Computed values

dimerized Si(100)-(2×1) with one terminal Si-H bond per dimer atom, etch step (*Si)2(*SiH)Si• + CH3F(g) → (*Si)2(*SiH)SiF + CH3(g) (the dangling bond taking F from CH3F), 1.18 nm² supercell by r²SCAN+rVV10 (remark: its k-points omit Γ, so the gap may be too wide) => vacuum-aligned lowest unoccupied level of the product slab, free of gaseous products -3.79 eV
H/Ge(111) at a coverage of one H on every top-layer Ge atom, etch step (*Ge)GeH2F + HCl(g) → *GeH + GeH2ClF(g) (HCl breaking the last Ge-Ge back bond), 1.25 nm² supercell by HSE06-D3(BJ)//r²SCAN+rVV10 (remark: its k-points omit Γ, so the gap may be too wide) => vacuum-aligned lowest unoccupied level of the product slab, free of gaseous products -3.06 eV
α-cristobalite SiO2(101) surface with 4.9 single silanol groups/nm², reaction O-Ga(NMe2)2* + H2O → O-Ga(NMe2)(OH)* + HNMe2 (co-reactant's ligand exchange; following O-H* + Ga(NMe2)3 → O-Ga(NMe2)2* + HNMe2; the grafted Ga is bonded to one O and one OH of the surface), 1.63 nm² surface cell by HSE06-D3(BJ)//r²SCAN+rVV10 => lowest unoccupied energy level of the product slab with respect to vacuum, without any gaseous by-product -1.24 eV